First-principles data

gas-phase protolysis SiH(N(CH3)2)3 + CH3OH → Si(N(CH3)2)3(OCH3) + H2; ωB97X-D3(BJ); r_Si–O (new bond in product 1) 1.65 Å; Mayer bond order (MBO) of the newly formed Si–O bond in the first product 1.16; Hirshfeld atomic charge of silicon in product 1 0.48 e; internuclear distance R(H–H) of the bond created in the second product 0.76 Å; MBO(H–H) for the new bond in product 2 1.00
the intermediate in the aqueous cleavage of the Si-O bond of Si(OH)3-OSi(NH2)3 (a cluster model of silicon oxynitride) by OH⁻, 3 further explicit waters, etchant at 1 mol/L, associative path; at this point: adduct; B3LYP-D4/C-PCM; d(Si–O) for the bond to the leaving group 1.809 Å